Eu2Ir3Al9 [Cmcm, No. 63] by PBE+U → unit cell dimension a 13.09 Å, b-axis lattice constant 7.692 Å, c-axis length 9.767 Å